DFT results

| Crystal | System | Functional | Remark | log10 of the equilibrium site occupancy (fraction of sites) by the intact molecule at 400 °C, neglecting reactions |
|---|---|---|---|---|
| amorphous SiO2 with 4.1 OH/nm² | WF6 adsorbed on a full inhibitor layer of bis(dimethylamino)dimethylsilane (bound by SiMe2(NMe2)2 + H* → SiC4H12N* + C2H7N; 2.1 per nm²), less one molecule per cell,, in-plane cell area 1.45 nm², pressure of the gas 10 Pa | transition-state theory on optB88-vdW//r2SCAN+rVV10 | not checked against measurements; one patch of a glass that a learned potential made; the reference layer relaxed to a lower form; the slab has a lower form; with estimated vibrations | -8.1 |